r²SCAN+D3(BJ) predicts that HfZrTi2Se8 [P3m1, #156] ((0001) biaxial strain, ε∥ = +2%, ε⊥ = 0) has an elastic strain energy of 7.851 meV/atom and a mean biaxial stress (tension positive) of 2.700 GPa.

PET-MAD-S 1.6 (machine-learned potential) predicts that Rb4PtPdC4 [P-3m1, #164] ((0001) plane strained biaxially by -3%) has an elastic strain energy of 10.57 meV/atom and a mean biaxial stress (tension positive) of -2.346 GPa.

MACE-MPA-0 (machine-learned potential) predicts that MnFePdNi5 [Amm2, #38] (under uniaxial strain of -1.2% in the [010] direction) has an elastic strain energy of 0.859 meV/atom and a uniaxial stress (tension positive) of -1.880 GPa.

PBEsol gives ordered In0.5Ga0.5N [P3m1, #156] ((10-10) biaxial strain, ε∥ = +1.5%, ε⊥ = 0) an elastic strain energy of 6.364 meV/atom and a mean biaxial stress (tension positive) of 5.340 GPa.

B3PW91 gives PbGeCSi [P3m1, #156] ((0001) plane strained biaxially by -3.6%) (remark: doubtful: it includes the strain energy of another functional's geometry) an elastic strain energy of 45.43 meV/atom.

PBEsol predicts that ordered Ge0.25Si0.75O2 [C2, #5] (under uniaxial strain of -1.2% in the [010] direction) has an elastic strain energy of 0.502 meV/atom and a uniaxial stress (tension positive) of -0.527 GPa.

PBEsol gives Ti3MoSi3Ge [Pmm2, #25] ((100) plane strained biaxially by +2.4%) (remark: doubtful) an elastic strain energy of 8.909 meV/atom.

LCBOP (force field) predicts that a sheet of C (+1.6% biaxial strain in its plane) has an elastic strain energy of 15.88 meV/atom and an avg. in-plane σ2D (tension > 0) of 5.788 N/m.